the gas-phase reaction [Li(OtBu)]2 → 2 Li(OtBu) by PBE0-D3(BJ) (remark: not checked against measurements) => reaction enthalpy for dissociation at 298 K 244.0 kJ mol⁻¹, reaction entropy change at 298 K, 1 bar 140 J/(mol K)
Si-substituted R3m InGaZnO4 (In-site fraction 6.25%, dopant density 7.7×10²⁰ cm⁻³), crystal with Ga and Zn in separate layers, periodic array of neutral dopants, at the undoped r2SCAN lattice, no spin-orbit coupling by LAK on r²SCAN geometries (remark: the same calculation in HSE06 missed its lab check) => optical effective mass for E ∥ c (pure host, rigid bands, equal electron count) 0.400 mₑ, m*_opt ⊥ c (undoped host, rigid bands, same n) 0.391 mₑ
c-Si, Ge–N defect pair (Ge_Si–N_i), charge 0, spin 1/2, about Cs symmetry, nucleus: Si with 4 Si at 2.37 to 2.46 Å, 3.31 Å from the atom with the most spin by r²SCAN on HSE06 geometries => Voronoi spin population of the atom 0.047 electrons
gaseous In(OMe)2, name: dimethoxoindium by PBE0-D3(BJ)//ωB97X-D3(BJ) (remark: not checked against measurements) => ionisation energy (vertical) 8.17 eV, adiabatic ionization energy 7.45 eV, vertical electron affinity 1.88 eV, EA_ad 2.45 eV, anion vertical detachment energy 2.78 eV
the gas-phase reaction ZrCl2(NMe2)2 → ZrCl2(NMe2) + NMe2 by a collision-limit estimate on ωB97M-V//PBE0-D3(BJ) (remark: not checked against measurements) => log10 of an upper bound on the high-pressure rate constant in s⁻¹ at 200 °C -21.4, log10 of an upper bound on the high-pressure rate constant in s⁻¹ at 300 °C -14.3, log10 of an upper bound on the high-pressure rate constant in s⁻¹ at 400 °C -9.4
Au3Cd in Pm-3m, No. 221 by LAK (remark: not checked against measurements) => ρ₀λ product (constant mean free path approximation) 8.65 ×10⁻¹⁶ Ω m²
clean Ru(0001), tricarbonyl(trimethylenemethane)ruthenium adsorbed on a full inhibitor layer of bis(dimethylamino)dimethylsilane (bound by SiMe2(NMe2)2 → SiC6H17N2* + ½ H2; 1.9 per nm²), 1.57 nm² cell, gas at 10 Pa by transition-state theory on rev-vdW-DF2//r²SCAN+rVV10 (remark: not checked against measurements; with estimated vibrations) => lg θ_eq for molecular adsorption at 250 °C, with no reactions considered -10.7
interstitial Ba in OSG (SiCOH) (a quarter of bridging linkages CH2), charge +2, Fermi level at mid-gap, mean over cells' lowest sites by r2SCAN (remark: not checked against measurements; the glass is a bond-switching model) => solution energy referenced to bulk Ba -1.25 eV, solution energy relative to a free Ba atom -3.26 eV
gas-phase ion-pair formation e⁻ + SnMe3Cl → SnMe3⁺ + Cl⁻ + e⁻ by B2GP-PLYP-D3(BJ)//ωB97X-D3(BJ) (remark: not checked against measurements) => thermochemical threshold E_th(0 K) 7.02 eV
clean RuAl(110) slab, C atom (in CH3; bonded to 3 H, and to 2 Ru and Al of the surface) of reacted SiMe3(OMe) (split into C3H9OSi (on Al and Ru) and CH3 (on Al and Ru)), coverage 1.00 per nm² by r²SCAN ΔSCF on r²SCAN+rVV10 geometries (remark: not checked against measurements; other products may be lower) => core-level C 1s binding-energy shift (relative to C bonded to 3 H and O in gaseous SiMe3(OMe), after adding the adsorbate-free surface's work function) -3.22 eV, initial-state part of the C 1s shift (relative to C bonded to 3 H and O in gaseous SiMe3(OMe), after adding the adsorbate-free surface's work function) 0.60 eV, final-state (screening) part of the C 1s shift (relative to C bonded to 3 H and O in gaseous SiMe3(OMe), after adding the adsorbate-free surface's work function) -3.82 eV
polar orthorhombic (Pca21) Hf0.5Zr0.5O2 with Ti on 6.25% of the cation sites, (001) film at -1% biaxial strain, one quasi-random Hf15Zr15Ti2O64 cell, single domain, axis 1 the long one and 3 along the polarization as counted from fluorite by r²SCAN+rVV10 => e33 (clamped-ion) 0.67 C/m2, internal-strain term of e33 -1.97 C/m2, clamped-ion component C33 of the elastic tensor 447 GPa
N out-diffusion at the W(110) surface, the most weakly bound atom of an adsorbed layer of 5.3 N atoms/nm² (3 per cell), with the others left on the surface, from its most stable site 2.15 to 4.3 Å deep to that up to 2.15 Å deep by RPBE + harmonic transition-state theory on rescaled rev-vdW-DF2 geometries and vibrations (remark: not checked against measurements) => decadic logarithm of the 200 °C rate coefficient in s⁻¹ 0.8, decadic logarithm of the 300 °C rate coefficient in s⁻¹ 3.0, decadic logarithm of the 400 °C rate coefficient in s⁻¹ 4.4
gas-phase reaction Al(CH3CH(CH2)CH3)2(MeCp) → Al(CH3CH(CH2)CH3)2 + MeCp by a collision-limit estimate on CCSD(T)//PBE0-D3(BJ) with Lindemann falloff (remark: not checked against measurements) => log₁₀ k_ub (s⁻¹), upper bound at T = 300 °C and p(N2) = 100 Pa -9.9
amorphous HfO2 with 6.7 OH/nm², reaction O-H* + HfCpCl3 → O-HfCl3* + CpH (HfCpCl3 = trichloro(cyclopentadienyl)hafnium) at a full inhibitor layer of (dimethylamino)trimethylsilane (bound by SiMe3(NMe2) + H* → SiC3H9* + C2H7N; 2.5 per nm²), 1.19 nm² cell, gas at 10 Pa by transition-state theory on r²SCAN+rVV10 (remark: not checked against measurements; one patch of a glass that a learned potential made; with estimated vibrations) => log₁₀ of the Arrhenius prefactor for the surface reaction starting from the adsorbed state, in s⁻¹, at 250 °C 12.0, log10 of the first-order rate constant for reaction of the adsorbed species, in s⁻¹, at 250 °C -2.9
low-density a-InGaZnO4 (ρ = 5.53 g/cm³), O atom (bonded to 2 In and 1 Zn; 3.43 Å from the defect) at an O vacancy holding one H (charge +1; as H on metal; the missing O was bonded to 3 In and 1 Ga; nearest metals Ga at 1.9 Å, In at 2.3 Å, In at 2.4 Å, In at 2.5 Å and In at 3.0 Å) by HSE06 on r²SCAN geometries (remark: such values missed their lab check; a learned potential made the glass) => ¹⁷O QCC (C_Q) 4.68 MHz
bare (010)-oriented β-Ga2O3 surface, surface Ga atom (bonded to 6 O; 1.5 Å below the surface's top heavy atom; one of 4 alike) by r²SCAN+rVV10 (remark: the surface is metastable, as it has a lower form) => length of the shortest gallium–oxygen bond 1.85 angstrom, longest Ga–O bond 2.21 angstrom
V_O–2H complex near the interface of a-HfO2 on a-InGa3Zn2O8, 2.0 Å into the amorphous HfO2 from interface 1 by HISS (remark: one site in one model; not checked against measurements) => energy required to remove 2 H as free atoms, with the charge staying at 0 5.93 eV
GaN (0001) face with adsorbed chlorine (Cl/top-layer Ga atomic ratio = 0.75) by r²SCAN on r²SCAN+rVV10 geometries (remark: the slab has an unscreened polarization field) => local electronic dielectric constant ε_el (middle of a thin slab, out of plane) 5.4
AlBaGe in P-6m2, No. 187, r2SCAN structure by HSE06 + Boltzmann transport with a constant mean free path (remark: the same calculation in r2SCAN missed its lab check; the lattice has imaginary phonons at 295 K in one or more functionals; so anisotropic that a polycrystal's value can lie far from the mean) => apparent carrier concentration from the magnitude of the mean Hall coefficient at 295 K 8.35 ×10²² cm⁻³, μ_H(295 K) per nm of mean free path 0.331 cm2/V·s
step NH* + O* → OH* + N* on the (211) facet of Rh by rev-vdW-DF2 => N-H bond length in the transition state (breaking bond) 1.25 angstrom, transition-state H–O distance for the bond being formed 1.24 angstrom, ν‡ (magnitude of the imaginary frequency, fixed slab) 1209 cm-1, net adsorbate charge at the transition state from Bader analysis -1.14 e, zero-point energy contribution to the forward activation barrier -0.11 eV
one sulfur atom incorporated on the silicon sublattice in the outermost plane of the silicon-terminated (111) face of CoSi2 by rev-vdW-DF2 (remark: this method missed its lab check on pure metals; the thin clean slab is slightly more stable with its upper planes slid) => reaction energy for substituting S for Si, consuming H2S(g) and releasing H2(g) and Si(s) -0.86 eV, energy change on moving the impurity to this site from an equivalent site 6.1 Å below the surface -1.65 eV
C14 Laves phase Au2K in P6_3/mmc, No. 194, r2SCAN structure by LAK + Boltzmann transport with a constant mean free path (remark: the same calculation in r2SCAN missed its lab check) => ordinary Hall coefficient for B ∥ a and ω_cτ ≪ 1 at 295 K (R_H < 0 for electrons) -0.756 ×10⁻¹⁰ m³/C, normal Hall coefficient at 295 K in a weak magnetic field parallel to c (negative for n-type conduction) -5.12 ×10⁻¹⁰ m³/C, ordinary R_H at 295 K (low-field limit, directional average, negative if electron-like) -2.21 ×10⁻¹⁰ m³/C
otherwise H-covered 4H-SiC(0001), reaction H2(g) + Cl* → H* + HCl(g) (exchange with a surface group; the two bonds swap partners) at a surface Si atom, a neighbouring Si bears H, 0.98 nm² cell by r²SCAN+rVV10 => R(H-Si) in the transition-state geometry, new bond 1.75 angstrom, R(H-Cl) in the transition-state geometry, new bond 1.63 angstrom, TS bond length of the H–H bond that is cleaved 0.90 angstrom, d(Si–Cl) at the TS (bond cleaved) 2.75 angstrom, lower bound on ν_imag at the transition state 635 cm-1
reaction [ScCl3]2(g) → 2 ScCl3(s) by optB88-vdW//rev-vdW-DF2 (remark: this method missed its lab check, putting depositions too far uphill) => ΔE_rxn (electronic) -3.13 eV, ΔG_rxn (200 °C, each gas at 1 bar) -1.88 eV, ΔG_rxn (300 °C, each gas at 1 bar) -1.63 eV, ΔG_rxn (400 °C, each gas at 1 bar) -1.39 eV